Simulation summary

PET-OMat-S (machine-learned potential) predicts that K5NaSe3 (P-62m) has an E_form of -0.9 eV per atom. DFT (LDA) predicts that MgCdZn4O6 (P3m1) (remark: doubtful: it includes the strain energy of another functional's geometry) has an E_form of -1.7 eV per atom. TPSS gives HFeS2 (Pnnm) (remark: doubtful: it includes the strain energy of another functional's geometry) an E_form of -0.2 eV per atom. DFT-PBE gives Ga6AlSb7 (R3) an E_form of -0.2 eV per atom.